First-principles data

formula, system, functional, remark, result
Mn4 cluster on W(110), "putative global minimum, unreacted with the surface", DFT-PBEsol, the same calculation in r2SCAN+rVV10 missed its lab check, "Eb = [n E_adatom/slab − E_cluster/slab − (n − 1) E_slab]/n 0.27 eV; single-atom removal energy, referenced to an isolated adatom on the surface 0.33 eV; cluster binding energy per atom with respect to atoms in vacuum (> 0 if bound) 4.18 eV; splitting energy into 2-atom + 2-atom adsorbed clusters 0.41 eV"
Ta5 cluster on Ru(0001), "putative global minimum, unreacted with the surface", r2SCAN+rVV10, this method missed its lab check, "Eb = [n E_adatom/slab − E_cluster/slab − (n − 1) E_slab]/n -0.11 eV; single-atom removal energy, referenced to an isolated adatom on the surface -0.09 eV; formation energy per atom relative to the bulk metal 0.37 eV; cluster binding energy per atom with respect to atoms in vacuum (> 0 if bound) 7.94 eV; splitting energy into 3-atom + 2-atom adsorbed clusters -0.09 eV"
Mo_5 on clean RuAl(110), "putative global minimum, unreacted with the surface", r2SCAN+rVV10, this method missed its lab check; the program warned about an electronic state; the slab's magnetism may be an artefact, "Eb = [n E_adatom/slab − E_cluster/slab − (n − 1) E_slab]/n 0.39 eV; single-atom removal energy, referenced to an isolated adatom on the surface 0.68 eV; formation energy per atom relative to the bulk metal 1.07 eV; cluster binding energy per atom with respect to atoms in vacuum (> 0 if bound) 4.91 eV; splitting energy into 3-atom + 2-atom adsorbed clusters 1.16 eV"
"a 6-atom Ag cluster on bare θ-TaN(0001), ending in Ta", "lowest form found, unreacted with the surface", r2SCAN+rVV10, this method missed its lab check; the program warned about an electronic state; the slab's magnetism may be an artefact, "Eb = [n E_adatom/slab − E_cluster/slab − (n − 1) E_slab]/n 0.06 eV; single-atom removal energy, referenced to an isolated adatom on the surface 0.10 eV; formation energy per atom relative to the bulk metal -0.36 eV; cluster binding energy per atom with respect to atoms in vacuum (> 0 if bound) 3.54 eV; splitting energy into 4-atom + 2-atom adsorbed clusters 0.24 eV; splitting energy into 3-atom + 3-atom adsorbed clusters 0.29 eV"
adsorbed Cu cluster of size n = 5 on Si(111) whose top Si atoms each carry one H, "putative global minimum, unreacted with the surface", r2SCAN+rVV10, "this method missed its lab check; an atom lies within the surface; includes the cost of raising sunken adatoms to the surface; a larger cell may hold a lower, longer shape; rests on an intact structure that is metastable against reacting with the surface", "Eb = [n E_adatom/slab − E_cluster/slab − (n − 1) E_slab]/n 0.40 eV; single-atom removal energy, referenced to an isolated adatom on the surface 0.56 eV"
"Ru_3/ZnO(101̄0) (wurtzite, bare surface)", "putative global minimum, unreacted with the surface", DFT-PBEsol, the same calculation in r2SCAN+rVV10 missed its lab check; rests on an intact structure that is metastable against reacting with the surface; the flat form isn't level, "Eb = [n E_adatom/slab − E_cluster/slab − (n − 1) E_slab]/n 1.99 eV; single-atom removal energy, referenced to an isolated adatom on the surface 2.70 eV"
3-atom Ni cluster on bare β-Mo₂N(001), "putative global minimum, unreacted with the surface", RPBE, the same calculation in r2SCAN+rVV10 missed its lab check; rests on an intact structure that is metastable against reacting with the surface, "Eb = [n E_adatom/slab − E_cluster/slab − (n − 1) E_slab]/n 0.09 eV; single-atom removal energy, referenced to an isolated adatom on the surface 0.57 eV; formation energy per atom relative to the bulk metal 0.52 eV; cluster binding energy per atom with respect to atoms in vacuum (> 0 if bound) 3.61 eV"
Ni_4 on 2D hexagonal BN (monolayer), "putative global minimum, unreacted with the surface", rev-vdW-DF2, the same calculation in r2SCAN+rVV10 missed its lab check, "Eb = [n E_adatom/slab − E_cluster/slab − (n − 1) E_slab]/n 1.50 eV; single-atom removal energy, referenced to an isolated adatom on the surface 2.35 eV; formation energy per atom relative to the bulk metal 2.24 eV; splitting energy into 2-atom + 2-atom adsorbed clusters 3.19 eV"
supported molybdenum cluster of 3 atoms on uncovered CoSi₂(111) (Si-Co-Si trilayer-terminated), "putative global minimum, unreacted with the surface", r2SCAN+rVV10, this method missed its lab check; a much lower form may have been missed; rests on an intact structure that is metastable against reacting with the surface, "Eb = [n E_adatom/slab − E_cluster/slab − (n − 1) E_slab]/n -1.31 eV; single-atom removal energy, referenced to an isolated adatom on the surface -1.74 eV; formation energy per atom relative to the bulk metal 1.29 eV; cluster binding energy per atom with respect to atoms in vacuum (> 0 if bound) 4.69 eV"
a 4-atom Cu cluster on α-cristobalite SiO2(101) with 4.9 Si-H per nm², "lowest form found, unreacted with the surface", HSE06+D3(BJ)//r2SCAN+rVV10, the same calculation in r2SCAN+rVV10 missed its lab check; rests on an intact structure that is metastable against reacting with the surface, Eb = [n E_adatom/slab − E_cluster/slab − (n − 1) E_slab]/n 1.50 eV; cluster binding energy per atom with respect to atoms in vacuum (> 0 if bound) 1.65 eV; splitting energy into 2-atom + 2-atom adsorbed clusters 1.45 eV
Al_3 on clean InP(110), "putative global minimum, unreacted with the surface", DFT-PBEsol, the same calculation in r2SCAN+rVV10 missed its lab check; may include a change of the surface itself; the flat form isn't level, "Eb = [n E_adatom/slab − E_cluster/slab − (n − 1) E_slab]/n 0.30 eV; single-atom removal energy, referenced to an isolated adatom on the surface 0.64 eV; formation energy per atom relative to the bulk metal 0.82 eV; cluster binding energy per atom with respect to atoms in vacuum (> 0 if bound) 2.99 eV"
2-atom Co cluster on bare β-Si₃N₄(0001), "putative global minimum, unreacted with the surface", r2SCAN+rVV10, "this method missed its lab check; the surface is metastable, as it has a lower form", "Eb = [n E_adatom/slab − E_cluster/slab − (n − 1) E_slab]/n -0.20 eV; single-atom removal energy, referenced to an isolated adatom on the surface -0.39 eV; cluster binding energy per atom with respect to atoms in vacuum (> 0 if bound) 4.39 eV"
Al2 cluster on Cu(100), "putative global minimum, unreacted with the surface", RPBE, the same calculation in r2SCAN+rVV10 missed its lab check, "Eb = [n E_adatom/slab − E_cluster/slab − (n − 1) E_slab]/n 0.07 eV; single-atom removal energy, referenced to an isolated adatom on the surface 0.15 eV; formation energy per atom relative to the bulk metal 0.05 eV; cluster binding energy per atom with respect to atoms in vacuum (> 0 if bound) 3.11 eV"
Pt_2 cluster adsorbed on a freestanding MoS₂ monolayer with a top-side S vacancy concentration of 1/16, "putative global minimum, unreacted with the surface", DFT-PBEsol, the same calculation in r2SCAN+rVV10 missed its lab check; each separated part has a vacancy of its own; a much lower form may have been missed; the flat form isn't level, "Eb = [n E_adatom/slab − E_cluster/slab − (n − 1) E_slab]/n -1.17 eV; single-atom removal energy, referenced to an isolated adatom on the surface -2.34 eV"
4-atom rhenium nucleus on the clean α-Al₂O₃(0001) surface, "putative global minimum, unreacted with the surface", HSE06+D3(BJ)//r2SCAN+rVV10, the same calculation in r2SCAN+rVV10 missed its lab check; the program warned about an electronic state; the flat form isn't level, Eb = [n E_adatom/slab − E_cluster/slab − (n − 1) E_slab]/n 2.49 eV; cluster binding energy per atom with respect to atoms in vacuum (> 0 if bound) 4.06 eV; splitting energy into 2-atom + 2-atom adsorbed clusters 3.36 eV
"a 2-atom Zn cluster on bare TiN(111), ending in Ti", "lowest form found, unreacted with the surface", DFT-PBEsol, the same calculation in r2SCAN+rVV10 missed its lab check; the slab's magnetism may be an artefact, "Eb = [n E_adatom/slab − E_cluster/slab − (n − 1) E_slab]/n 0.07 eV; single-atom removal energy, referenced to an isolated adatom on the surface 0.15 eV; formation energy per atom relative to the bulk metal -0.37 eV; cluster binding energy per atom with respect to atoms in vacuum (> 0 if bound) 1.95 eV"
In3 cluster on Ta(110), "putative global minimum, unreacted with the surface", r2SCAN+rVV10, this method missed its lab check, "Eb = [n E_adatom/slab − E_cluster/slab − (n − 1) E_slab]/n 0.17 eV; single-atom removal energy, referenced to an isolated adatom on the surface 0.35 eV; cluster binding energy per atom with respect to atoms in vacuum (> 0 if bound) 3.35 eV"
Al_6 on clean GaAs(110), "putative global minimum, unreacted with the surface", HSE06+D3(BJ)//r2SCAN+rVV10, the same calculation in r2SCAN+rVV10 missed its lab check; the flat form isn't level, Eb = [n E_adatom/slab − E_cluster/slab − (n − 1) E_slab]/n 0.81 eV; cluster binding energy per atom with respect to atoms in vacuum (> 0 if bound) 3.11 eV; splitting energy into 4-atom + 2-atom adsorbed clusters 1.39 eV
Ir6 cluster on Ti(0001), "putative global minimum, unreacted with the surface", RPBE, the same calculation in r2SCAN+rVV10 missed its lab check; the slab's magnetism may be an artefact, Eb = [n E_adatom/slab − E_cluster/slab − (n − 1) E_slab]/n -0.10 eV; formation energy per atom relative to the bulk metal -1.04 eV; cluster binding energy per atom with respect to atoms in vacuum (> 0 if bound) 7.57 eV; splitting energy into 3-atom + 3-atom adsorbed clusters 0.16 eV
Mo_4 cluster on 1L-MoSe₂, "putative global minimum, unreacted with the surface", DFT-PBEsol, the same calculation in r2SCAN+rVV10 missed its lab check; rests on an intact structure that is metastable against reacting with the surface, "Eb = [n E_adatom/slab − E_cluster/slab − (n − 1) E_slab]/n 2.68 eV; single-atom removal energy, referenced to an isolated adatom on the surface 4.05 eV; formation energy per atom relative to the bulk metal 3.17 eV; cluster binding energy per atom with respect to atoms in vacuum (> 0 if bound) 3.95 eV; splitting energy into 2-atom + 2-atom adsorbed clusters 3.82 eV"
a 2-atom Au cluster on bare TaC(100), "lowest form found, unreacted with the surface", DFT-PBEsol, the same calculation in r2SCAN+rVV10 missed its lab check, "Eb = [n E_adatom/slab − E_cluster/slab − (n − 1) E_slab]/n 0.10 eV; single-atom removal energy, referenced to an isolated adatom on the surface 0.19 eV; formation energy per atom relative to the bulk metal 0.81 eV; cluster binding energy per atom with respect to atoms in vacuum (> 0 if bound) 2.92 eV"
cluster of 2 Co atoms on a 4H-SiC(0001) surface whose top-layer Si atoms are each terminated by a single H, "lowest-energy isomer located, incl. any surface reaction", DFT-PBEsol, "the same calculation in r2SCAN+rVV10 missed its lab check; it reacts with the surface, and a lower structure may well be missing", Eb = [n E_adatom/slab − E_cluster/slab − (n − 1) E_slab]/n 0.34 eV; formation energy per atom relative to the bulk metal 1.82 eV; cluster binding energy per atom with respect to atoms in vacuum (> 0 if bound) 4.00 eV
5-atom Mo cluster on bare C54-TiSi2(001), "putative global minimum, unreacted with the surface", RPBE, "the same calculation in r2SCAN+rVV10 missed its lab check; rests on an intact structure that is metastable against reacting with the surface; the thin slab distorts; the surface is metastable, as it has a lower form", "Eb = [n E_adatom/slab − E_cluster/slab − (n − 1) E_slab]/n 0.79 eV; single-atom removal energy, referenced to an isolated adatom on the surface 0.81 eV; formation energy per atom relative to the bulk metal 1.06 eV; cluster binding energy per atom with respect to atoms in vacuum (> 0 if bound) 4.60 eV; splitting energy into 3-atom + 2-atom adsorbed clusters 1.64 eV"
"a 3-atom Ag cluster on bare WC(0001), ending in W", "lowest form found, unreacted with the surface", r2SCAN+rVV10, this method missed its lab check, "Eb = [n E_adatom/slab − E_cluster/slab − (n − 1) E_slab]/n -0.01 eV; single-atom removal energy, referenced to an isolated adatom on the surface 0.09 eV; formation energy per atom relative to the bulk metal 0.07 eV; cluster binding energy per atom with respect to atoms in vacuum (> 0 if bound) 3.10 eV"